hydroxylated α-cristobalite SiO2(101) (single silanols, 4.9 OH/nm²), band of the Hf-O stretch of OH bonded to Hf (the higher in wavenumber of 2 such; one mode per cell) at the reacting site before the step Hf-O-H* + SiMe3(NMe2) → Hf-O-SiMe3* + HNMe2 (earlier: HfCl4 binds at O-H and loses Cl as HCl, then H2O replaces the grafted group's Cl with OH, releasing HCl (three times)), supercell cross-section 1.6 nm² by DFT-PBEsol (remark: not checked against measurements; less sure, as it couples to atoms that were held) => IR intensity per cell from the dynamic dipole normal to the surface 84 km/mol